At the DFT-LDA level, Cu2GaInSe4 (I-4, No. 82) (strained +4.5% in shear between [001] and [100]) (remark: doubtful: it includes the strain energy of another functional's geometry) shows a strain-induced change in total energy of 5.287 meV/atom.
At the PET-OMat-S (machine-learned potential) level, BInP2 (P-4m2, No. 115) shows a Hill shear modulus of 47.35 GPa, a modulus of elasticity (Hill average) of 121.4 GPa, an elastic stiffness constant C11 of 152.8 GPa, an elastic stiffness constant C12 of 48.79 GPa, an elastic stiffness constant C13 of 65.85 GPa and an elastic stiffness constant C33 of 173.3 GPa.
At the optB88-vdW level, BaMnO3 (R3m, No. 160) (under biaxial strain of +1.5% in the (0001) plane) (remark: doubtful) shows a hole eff. mass (directional harmonic avg.) of 3.431 m_e.
At the GW (G0W0@LDA) level, PbGeC2 (P-4m2) (+2% uniaxial strain along [110]) shows a calculated energy gap of 0.75 eV.